Calculated properties

crystal  space group  method  theoretical smallest valence-to-conduction band gap at the same k-point [eV]
HfS2  Pnma  DFT-HSE06  1.313
CsI$_2$  C2/m, no. 12  vdW-DF2  1.262